First-principles data

| compound | system | functional | remark | quadrupole coupling C_Q of ⁷¹Ga [MHz] |
|---|---|---|---|---|
| InGaZnO4 (amorphous) | Ga atom (bonded to 4 O; 3.81 Å from the defect) at interstitial H (charge +1; as a hydroxyl; nearest metals Ga at 2.4 Å, Ga at 2.7 Å, Zn at 2.7 Å, Ga at 2.8 Å and Ga at 3.2 Å) | LAK on r2SCAN geometries | such values missed their lab check; a learned potential made the glass; includes a lasting rearrangement of the glass | 12.2 |